DFT results

Formula, Symmetry, Method, G [GPa], Modulus of elasticity [GPa]
Sr2Cu4Zn5, "Fmmm, #69", r2SCAN meta-GGA, 22.4, 59.8